Simulation summary

B2GP-PLYP-D3(BJ)//ωB97X-D3(BJ) run on gas-phase electron-impact dissociative ionization Ni(OAc)₂ + e⁻ → OAc⁺ (rearranged) + Ni(OAc) + 2e⁻ (remark: not checked against measurements; a ground state's spin is unsure) finished: reaction threshold energy from thermochemistry at 0 K = 11.37 eV
B2GP-PLYP-D3(BJ)//ωB97X-D3(BJ) run on the gas-phase dissociative electron attachment e⁻ + Zr(MeCp)Me(OMe) → Zr(MeCp)(OMe)⁻ + CH3 (remark: not checked against measurements; a ground state's spin is unsure; spin-contaminated) finished: reaction threshold energy from thermochemistry at 0 K = 2.77 eV
r2SCAN-D4//ωB97X-D3(BJ) run on gas-phase dissociative ionization e⁻ + SiMe(NH2) → SiMe + NH2⁺ + 2 e⁻ (remark: not checked against measurements) finished: reaction threshold energy from thermochemistry at 0 K = 15.41 eV
ωB97M-V//ωB97X-D3(BJ) run on the gas-phase dissociative electron attachment e⁻ + Sn(SiH3) → Sn + SiH3⁻ (remark: not checked against measurements; an atom's spin-orbit lowering may be too small) finished: reaction threshold energy from thermochemistry at 0 K = 0.73 eV
B2GP-PLYP-D3(BJ)//ωB97X-D3(BJ) run on e + TeHF → F + TeH+ + 2e (dissociative ionization, gas phase) (remark: not checked against measurements) finished: reaction threshold energy from thermochemistry at 0 K = 12.30 eV
ωB97M-V//ωB97X-D3(BJ) run on gas-phase dissociative ionization e⁻ + ZrCl3(OiPr) → ZrCl2(OiPr)⁺ + Cl + 2 e⁻ (remark: not checked against measurements) finished: reaction threshold energy from thermochemistry at 0 K = 12.00 eV
PBE0-D3(BJ)//ωB97X-D3(BJ) run on gas-phase EI fragmentation pathway TiF₃(NH₂) + e⁻ → [TiF₃]⁺ + NH₂ + 2e⁻ (remark: not checked against measurements) finished: reaction threshold energy from thermochemistry at 0 K = 12.82 eV
ωB97M-V//ωB97X-D3(BJ) run on dissociative electron attachment to gas-phase C₅F₁₀O producing CF₃CFC(O)CF₃⁻ and CF₃, parent molecule: perfluoro(3-methyl-2-butanone) (remark: not checked against measurements) finished: reaction threshold energy from thermochemistry at 0 K = 0.20 eV
r2SCAN-D4//ωB97X-D3(BJ) run on polar dissociation of an isolated TaF₃Cl₂ molecule to TaF₂Cl₂⁺ and F⁻ by electron impact (remark: not checked against measurements) finished: reaction threshold energy from thermochemistry at 0 K = 9.82 eV
r2SCAN-D4//ωB97X-D3(BJ) run on the gas-phase dissociative ionization e⁻ + InMe2(dmp) → InMe(dmp) + CH3⁺ + 2 e⁻, dmp: 3-dimethylaminopropyl (remark: not checked against measurements) finished: reaction threshold energy from thermochemistry at 0 K = 12.66 eV
ωB97M-V//ωB97X-D3(BJ) run on loss of Br⁻ from InBr₃(C₂H₄) on gas-phase electron attachment to leave neutral InBr₂(C₂H₄) (remark: not checked against measurements) finished: reaction threshold energy from thermochemistry at 0 K = 0.05 eV
PBE0-D3(BJ)//ωB97X-D3(BJ) run on the gas-phase dissociative ionization e⁻ + TaClBr3 → TaClBr2 + Br⁺ + 2 e⁻ (remark: not checked against measurements; a ground state's spin is unsure) finished: reaction threshold energy from thermochemistry at 0 K = 15.58 eV
PBE0-D3(BJ)//ωB97X-D3(BJ) run on process VS(g) + e⁻ → V⁺(g) + S(g) + 2e⁻ (remark: not checked against measurements) finished: reaction threshold energy from thermochemistry at 0 K = 11.07 eV
PBE0-D3(BJ)//ωB97X-D3(BJ) run on loss of O⁻ from Ge(O)H on gas-phase electron attachment to leave neutral GeH (remark: not checked against measurements) finished: reaction threshold energy from thermochemistry at 0 K = 3.10 eV
PBE0-D3(BJ)//ωB97X-D3(BJ) run on the gas-phase dissociative ionization e⁻ + BFI2 → BFI + I⁺ + 2 e⁻ (remark: not checked against measurements) finished: reaction threshold energy from thermochemistry at 0 K = 13.75 eV
PBE0-D3(BJ)//ωB97X-D3(BJ) run on gas-phase ion-pair formation e⁻ + Rh(MeCp)(cod) → Rh(cod)⁺ + MeCp⁻ + e⁻, cod: 1,5-cyclooctadiene (remark: not checked against measurements) finished: reaction threshold energy from thermochemistry at 0 K = 8.20 eV
r2SCAN-D4//ωB97X-D3(BJ) run on dissociative electron ionisation of an isolated TaF₃(NH₂) molecule giving neutral TaF₂(NH₂), F⁺ and 2 outgoing electrons (remark: not checked against measurements) finished: reaction threshold energy from thermochemistry at 0 K = 23.55 eV
ωB97M-V//ωB97X-D3(BJ) run on gas-phase dissociative ionization e⁻ + GaH2(OMe) → GaH2 + OCH3⁺ (rearranged) + 2 e⁻ (remark: not checked against measurements) finished: reaction threshold energy from thermochemistry at 0 K = 11.12 eV
ωB97M-V//ωB97X-D3(BJ) run on the gas-phase dissociative electron attachment e⁻ + Ir(O)H2 → IrH2⁻ + O (remark: not checked against measurements; a ground state's spin is unsure) finished: reaction threshold energy from thermochemistry at 0 K = 3.68 eV
r2SCAN-D4//ωB97X-D3(BJ) run on gas-phase dissociative ionization e⁻ + Ga(OMe) → Ga + OCH3⁺ (rearranged) + 2 e⁻ (remark: not checked against measurements) finished: reaction threshold energy from thermochemistry at 0 K = 11.39 eV
r2SCAN-D4//ωB97X-D3(BJ) run on gas-phase dissociative ionization e⁻ + Sb(NMe2)2 → Sb(NMe2) + NMe2⁺ + 2 e⁻ (remark: not checked against measurements; a ground state's spin is unsure; the ion is taken intact, though it has a lower isomer) finished: reaction threshold energy from thermochemistry at 0 K = 10.51 eV
CCSD(T)//ωB97X-D3(BJ) run on the gas-phase dissociative ionization e⁻ + Ta(NH2)3 → Ta(NH2)2⁺ + NH2 + 2 e⁻ (remark: not checked against measurements; a ground state's spin is unsure) finished: reaction threshold energy from thermochemistry at 0 K = 10.81 eV
CCSD(T)//ωB97X-D3(BJ) run on dissociative electron ionisation of an isolated SiHCl₃ molecule giving neutral SiHCl₂, Cl⁺ and 2 outgoing electrons (remark: not checked against measurements) finished: reaction threshold energy from thermochemistry at 0 K = 17.63 eV
ωB97M-V//ωB97X-D3(BJ) run on V⁻ + F channel of DEA to gaseous VF (remark: not checked against measurements) finished: reaction threshold energy from thermochemistry at 0 K = 5.10 eV
PBE0-D3(BJ)//ωB97X-D3(BJ) run on gas-phase EI fragmentation pathway SbH₂(SH) + e⁻ → [SbH₂]⁺ + SH + 2e⁻ (remark: not checked against measurements) finished: reaction threshold energy from thermochemistry at 0 K = 11.26 eV
ωB97M-V//ωB97X-D3(BJ) run on loss of F⁻ from AlF₂I on gas-phase electron attachment to leave neutral AlFI (remark: not checked against measurements) finished: reaction threshold energy from thermochemistry at 0 K = 3.22 eV
B2GP-PLYP-D3(BJ)//ωB97X-D3(BJ) run on the gas-phase ion-pair formation e⁻ + Rh(allyl)(CO)2 → Rh(allyl)(CO)⁻ + CO⁺ + e⁻ (remark: not checked against measurements) finished: reaction threshold energy from thermochemistry at 0 K = 15.11 eV
ωB97M-V//ωB97X-D3(BJ) run on the gas-phase dissociative electron attachment e⁻ + ZrCl4(py) → ZrCl3(py) + Cl⁻, py: pyridine (remark: not checked against measurements) finished: reaction threshold energy from thermochemistry at 0 K = 1.05 eV
PBE0-D3(BJ)//ωB97X-D3(BJ) run on the gas-phase dissociative electron attachment e⁻ + SiHF2Br → SiF2Br⁻ + H (remark: not checked against measurements) finished: reaction threshold energy from thermochemistry at 0 K = 1.21 eV
ωB97M-V//ωB97X-D3(BJ) run on polar dissociation of an isolated POI₂ molecule to POI⁺ and I⁻ by electron impact (remark: not checked against measurements) finished: reaction threshold energy from thermochemistry at 0 K = 7.09 eV
B2GP-PLYP-D3(BJ)//ωB97X-D3(BJ) run on gas-phase ion-pair formation e⁻ + InHMe → InMe⁺ + H⁻ + e⁻ (remark: not checked against measurements) finished: reaction threshold energy from thermochemistry at 0 K = 8.06 eV
r2SCAN-D4//ωB97X-D3(BJ) run on gas-phase dipolar dissociation e⁻ + SiCl₂(PH₃) → SiCl₂⁻ + PH₃⁺ + e⁻ (remark: not checked against measurements) finished: reaction threshold energy from thermochemistry at 0 K = 8.74 eV